DFT results

crystal & symmetry & system & functional & result \\
\hline
trigonal WZrS2Se2 & #156 & (0001)-plane biaxial strain: -0.8% & r2SCAN+rVV10 & calculated electronic band gap 0.00 eV \\
tetragonal MgY2Ag & #99 & - & PBEsol & elastic stiffness coefficient c13 46.72 GPa; elastic stiffness coefficient c33 57.58 GPa; elastic stiffness coefficient c44 28.54 GPa; Drude plasma energy ħω_p averaged over directions 3.664 eV; free-carrier plasma energy in the ab plane 3.841 eV; bare c-axis plasma frequency ω_p,c 3.281 eV \\